Simulation summary

With LDA, we obtain for InGa2Al2As5(11-20) (space group #160) (film thickness 4.0 Å) a mean nearest-neighbour distance of 2.400 angstrom, a vertical distance between the film's topmost and bottommost nuclei of 2.865 angstrom and a minimum nearest-neighbour distance of 2.373 angstrom. Calculations on substitutional Ag on the Ru site in LaRu2Cd2B (space group #123) (on 1 of 8 sublattice sites) with r2SCAN yield an average DOS within approximately ±0.4 eV of the Fermi level of 0.521 states/eV per atom. With LDA, we obtain for Ba2Ca5 (space group #12) an average DOS within approximately ±0.2 eV of the Fermi level of 1.211 states/eV per atom. With PBEsol, we obtain for CuFe2O4 (space group I41/amd) an a of 5.696 angstrom and a lattice constant c of 8.054 angstrom. Measurements on it find a = 5.86, c = 8.7 Å (tetragonally distorted H1_1 (spinel)). With PBE, we obtain for substitutional Sb on the Cd site (site 2 of 2) in MgCd2Zn3O6 (space group #146) (on 1 of 4 sublattice sites) an a of 5.965 angstrom, a lattice constant c of 16.59 angstrom, an average bond length at the dopant site (4 nearest neighbors) of 2.141 angstrom and a per-atom volume change ΔV/V_0 of 1.335 %. With PBEsol, we obtain for NaLiAl2Se4 (space group #20) a formation energy from the elements of -1.0 eV/atom. With LDA, we obtain for a (110)-cut slab of cobalt monosilicide (≈10-Å-thick layer) a total magnetic moment per atom of 0.1 μB/atom. Calculations on the (001) surface of cubic Na3SbSe4 (space group I-43m) (18.5 Å film) with PBE yield an E_vac − E_VBM of 5.6 eV. Calculations on IrRhAl2(1 1 0) (space group #123) (film thickness 8.4 Å) with PET-OMat-S (machine-learned potential) yield a surface energy γ of 1.8 J m⁻². Calculations on ordered Si0.5Ge0.5 (space group #25) with PBE yield an average volume per atom of 22 Å^3/atom. Calculations on the (11-20) surface of WAlN2 (space group P3m1) (7.4 Å film) with AM05 yield an average DOS within approximately ±0.2 eV of the Fermi level of 0.177 states/eV per atom. Calculations on CsCl-type LuAu(1 1 0) (film thickness 12.3 Å) with LDA (VWN) (remark: doubtful: it includes the strain energy of another functional's geometry) yield a surface energy γ of 1.3 J m⁻². Calculations on RbBSe3(0 1 0) (space group #14) (film thickness 18.4 Å) with revPBE+D3(BJ) yield an E_vac − E_VBM of 3.6 eV. With PBE, we obtain for HfZr2CN2(1 1 0) (space group #107) (film thickness 6.9 Å) a surface energy γ of 1.5 J m⁻². Calculations on ordered GaP0.5As0.5(11-20) (space group #156) (film thickness 7.8 Å) with PBE+D3(BJ) yield an E_vac − E_VBM of 5.3 eV. Calculations on Mg12CdAgIn2 (space group #139) with MACE-MPA-0 (machine-learned potential) yield a formation energy from the elements of -0.1 eV/atom.